formula & system & theory & remark & result \\
\hline
unmodified HfO$_{2}$($\bar{1}$11) in the monoclinic phase & ordered monolayer of the phosphonic acid C4H11O3P (R-PO(OH)2 → RPO3H* + H*, R = butyl, H* on a surface anion), grafting density 4.58 molecules/nm², 2 per simulation cell & optB88-vdW on rev-vdW-DF2 geometries & this kind of calculation missed its lab check; such changes were mostly too negative; a proton has passed between the heads, so the equation gives their average form & ΔWF upon coating (vacuum-level offset, band bending not included) -1.43 eV \\
bare (111)-oriented Cu$_{2}$O surface & ordered monolayer of the carboxylic acid C13H23F3O2 (R-COOH → RCOO* + H*, R = 12,12,12-trifluorododecyl, H* on a surface anion), grafting density 3.23 molecules/nm², 1 per simulation cell & optB88-vdW on rev-vdW-DF2 geometries & this kind of calculation missed its lab check; such changes were mostly too negative; a non-stoichiometric surface may be more stable; protons moved, so the layer isn't quite the equation's product; includes a rearrangement of the surface & ΔWF upon coating (vacuum-level offset, band bending not included) -0.53 eV \\
hydroxylated α-Al2O3(0001), with 15.3 bridging OH per nm² & ordered monolayer of the silanetriol C12H12O3Si (O-H* + R-Si(OH)3 → O-Si(OH)2R* + H2O, R = biphenyl-4-yl), 3.41 molecules per nm², 2 per cell & r2SCAN+rVV10 on rev-vdW-DF2 geometries & this kind of calculation missed its lab check; such changes were mostly too negative; the silanes aren't cross-linked & ΔWF upon coating (vacuum-level offset, band bending not included) 0.58 eV \\
clean Cu(111) & ordered monolayer of the carboxylic acid C11H5F17O2 (R-COOH → RCOO* + ½ H2, R = 1H,1H,2H,2H-perfluorodecyl), grafting density 2.6 molecules/nm², 1 per simulation cell & rev-vdW-DF2 & this kind of calculation missed its lab check; such changes were mostly too negative & ΔΦ -0.14 eV \\
4H-SiC(0001), with one OH on each top Si atom & ordered monolayer of the aminosilane C22H49NSi (O-H* + R-SiMe2(NMe2) → O-SiMe2R* + HNMe2, R = octadecyl), 3.05 molecules per nm², 1 per cell & BEEF-vdW on rev-vdW-DF2 geometries & this kind of calculation missed its lab check; on the hexagonally stacked one of this polytype's two terraces; such changes were mostly too negative & ΔWF upon coating (vacuum-level offset, band bending not included) -0.42 eV \\
unmodified WO$_{3}$(001) in the monoclinic phase & ordered monolayer of the carboxylic acid C5H10O2 (R-COOH → RCOO* + H*, R = butyl, H* on a surface anion), grafting density 3.69 molecules/nm², 2 per simulation cell & r2SCAN+rVV10 on rev-vdW-DF2 geometries & this kind of calculation missed its lab check; such changes were mostly too negative; protons moved, so the layer isn't quite the equation's product & ΔWF upon coating (vacuum-level offset, band bending not included) -1.94 eV \\
bare (100)-oriented TiN surface & ordered monolayer of the amine C8H19N (R-NH2 → RNH2*, R = octyl), grafting density 4.48 molecules/nm², 2 per simulation cell & r2SCAN+rVV10 on rev-vdW-DF2 geometries & this kind of calculation missed its lab check; such changes were mostly too negative & ΔΦ -1.63 eV \\
bare rutile TiO2(110) & ordered monolayer of the phosphonic acid C8H19O3P (R-PO(OH)2 → RPO3H* + H*, R = octyl, H* on a surface anion), grafting density 3.49 molecules/nm², 2 per simulation cell & BEEF-vdW on rev-vdW-DF2 geometries & this kind of calculation missed its lab check; sensitive to the slab's thickness; such changes were mostly too negative; protons moved, so the layer isn't quite the equation's product & ΔWF upon coating (vacuum-level offset, band bending not included) -1.42 eV \\
bare Co(0001) & ordered monolayer of the sulfonic acid C12H26O3S (R-SO3H → RSO3* + ½ H2, R = dodecyl), 3.81 molecules per nm², 1 per cell & BEEF-vdW on rev-vdW-DF2 geometries & this kind of calculation missed its lab check; such changes were mostly too negative & ΔΦ -0.36 eV \\
bare rutile SnO2(110) & ordered monolayer of the thiol C18H38S (R-SH → RS* + H*, R = octadecyl, H* on a surface anion), 3.11 molecules per nm², 2 per cell & BEEF-vdW on rev-vdW-DF2 geometries & this kind of calculation missed its lab check; sensitive to the slab's thickness; such changes were mostly too negative & ΔWF upon coating (vacuum-level offset, band bending not included) -1.30 eV \\
clean Mo(110) & ordered monolayer of the phosphonic acid C6H7O3P (R-PO(OH)2 → RPO3* + H2, R = phenyl), grafting density 3.58 molecules/nm², 1 per simulation cell & rev-vdW-DF2 & this kind of calculation missed its lab check; such changes were mostly too negative & ΔΦ -2.01 eV \\
clean W(110) & ordered monolayer of the alcohol C8H18O (R-OH → RO* + ½ H2, R = octyl), grafting density 4.72 molecules/nm², 1 per simulation cell & optB88-vdW on rev-vdW-DF2 geometries & this kind of calculation missed its lab check; such changes were mostly too negative; noisy by about 0.05 eV & ΔΦ -2.34 eV \\
clean Ru(0001) & ordered monolayer of the sulfonic acid C18H38O3S (R-SO3H → RSO3* + ½ H2, R = octadecyl), grafting density 4.54 molecules/nm², 2 per simulation cell & rev-vdW-DF2 & this kind of calculation missed its lab check; such changes were mostly too negative & ΔΦ -3.02 eV \\
clean Ta(110) & ordered monolayer of the carboxylic acid C5H10O2 (R-COOH → RCOO* + ½ H2, R = butyl), grafting density 3.72 molecules/nm², 2 per simulation cell & BEEF-vdW on rev-vdW-DF2 geometries & this kind of calculation missed its lab check; such changes were mostly too negative; a carboxylate has bent over, and binds through its carbon too & ΔΦ -1.59 eV \\
unmodified ZrO$_{2}$($\bar{1}$11) in the monoclinic phase & ordered monolayer of the thiol C12H10S (R-SH → RS* + H*, R = biphenyl-4-yl, H* on a surface anion), grafting density 2.25 molecules/nm², 1 per simulation cell & optB88-vdW on rev-vdW-DF2 geometries & this kind of calculation missed its lab check; such changes were mostly too negative & ΔWF upon coating (vacuum-level offset, band bending not included) -0.52 eV \\
Ge(100)-(2×1), with one H on each dimer atom & ordered monolayer of the alkene C14H28 (Ge-H* + R-CH=CH2 → Ge-CH2CH2R*, R = dodecyl), 3.13 molecules per nm², 1 per cell & optB88-vdW on rev-vdW-DF2 geometries & this kind of calculation missed its lab check; such changes were mostly too negative & ΔWF upon coating (vacuum-level offset, band bending not included) -0.69 eV \\
clean Ag(111) & ordered monolayer of the phosphonic acid C12H27O3P (R-PO(OH)2 → RPO3H* + ½ H2, R = dodecyl), grafting density 3.97 molecules/nm², 2 per simulation cell & optB88-vdW on rev-vdW-DF2 geometries & this kind of calculation missed its lab check; such changes were mostly too negative; noisy by about 0.05 eV & ΔΦ -0.57 eV \\